Calculated properties

We ran DFT-r2SCAN on tetragonal Ag4O4S (space group I-42m, No. 121) and found that its density is 6.31 g/cm³, its cohesive energy is 3.59 eV/atom and its states at Fermi level is 0.02 per eV per atom.
When monoclinic Ba2H4Pd (space group P21/m, No. 11) is calculated with DFT-r2SCAN, the formation energy is -0.59 eV per atom.
We ran PBEsol+DMFT at 600 K with a fixed double counting on cubic Co4Fe3Ge (space group Im-3m, No. 229) (double counting: fixed, kelvin: 600) and found that its magnetic ions' share of the states at the poorer edge of the gap by DMFT, taken as 0 if there is no gap or a wide band sets it is 0.0 %.
We ran r2SCAN+rVV10 on cubic NbRb3S4 (space group I-43m, No. 217) and found that its volume is 31.6 Å³ per atom.